Simulation summary

crystal  symmetry  theory  layer strain when freed [%]  layer spacing in the crystal [Å]  shortest contact between layers [Å]
Zr2AsTe2  No. 166  r2SCAN+rVV10  0.0  9.93  3.93
Pt2AsTe  No. 160  r2SCAN+rVV10  0.7  6.52  3.47
Ni5SnS2  No. 139  r2SCAN+rVV10  0.0  8.64  3.54
TaSeS  No. 156  r2SCAN+rVV10  0.0  6.13  3.57
MgGa2Se2S2  No. 166  r2SCAN+rVV10  0.0  12.53  3.97
SrFeC  No. 129  r2SCAN+rVV10  -1.3  8.72  4.43
SrAu2Te2  P-3m1  r2SCAN+rVV10  -0.6  7.80  3.58
SiPF  No. 156  r2SCAN+rVV10  0.0  5.35  3.47
Cu2CrTe4  P-42m  r2SCAN+rVV10  0.2  5.83  3.83
BaGa  No. 166  r2SCAN+rVV10  0.3  9.11  5.05
NbSiTe  No. 129  r2SCAN+rVV10  0.0  10.10  4.14
GeNbTe  No. 129  r2SCAN+rVV10  0.0  10.04  4.15
Ba8Rh3Pt  No. 166  r2SCAN+rVV10  -0.7  7.02  4.62
Mg3Si2O5(OH)4  No. 185  r2SCAN+rVV10  0.3  7.22  2.06
Sr3AsO  No. 63  r2SCAN+rVV10  -0.2  12.07  4.37
Sb(SO4)2  P-3m1  r2SCAN+rVV10  -0.5  5.92  3.04
Ca4O3(OH)2  P-3m1  r2SCAN+rVV10  0.0  13.08  2.05
NbV2Te6  No. 12  r2SCAN+rVV10  -0.4  6.98  3.96
Pt2IrTe6  No. 162  r2SCAN+rVV10  -3.1  5.30  3.46
gallium bismuthide  No. 129  r2SCAN+rVV10  -3.1  5.70  3.72
magnesium dichloride  No. 166  r2SCAN+rVV10  0.0  5.84  3.74
AlBS3  No. 36  r2SCAN+rVV10  0.0  9.22  3.80
tantalum triselenide  No. 11  r2SCAN+rVV10  0.0  9.21  3.81
sodium hexachloropalladate  No. 148  r2SCAN+rVV10  -0.4  5.37  3.45